DFT results

monoclinic As3Ga2In4N3 (space group Cm) was studied in PET-MAD-S 1.6 (machine-learned potential), where its incompressibility equals 91 GPa.
In the lab, Al2O5Si (sillimanite, Pnma) shows a bulk modulus of 164 GPa (298 K). orthorhombic Al2O5Si (space group Cmcm) was studied in GGA-PBEsol, where its incompressibility equals 222 GPa.
monoclinic Hf3N2Zr (space group Cc) was studied in SevenNet-l3i5 (machine-learned potential), where its incompressibility equals 176 GPa.
Measurements on GaN (Fm-3m) find a bulk modulus of 208 GPa (NaCl type, high-pressure phase, equation-of-state fit, high-pressure X-ray diffraction). rock-salt GaN (space group Fm-3m) was studied in PET-OMAD-S (machine-learned potential), where its incompressibility equals 246 GPa.
Within PET-OMat-S (machine-learned potential), cubic AgAlPtRu (space group F-43m) is found to have an incompressibility of 176 GPa.
Mo3Ge2Si4 (space group Fmm2) was studied in MACE-MPA-0 (machine-learned potential), where its incompressibility equals 213 GPa.
spinel MnNi2O4 was studied in SevenNet-l3i5 (machine-learned potential) (remark: not the ground state), where its incompressibility equals 150 GPa.
Within PET-OMat-S (machine-learned potential), CoAu2Ag (space group C2/m) is found to have an incompressibility of 119 GPa.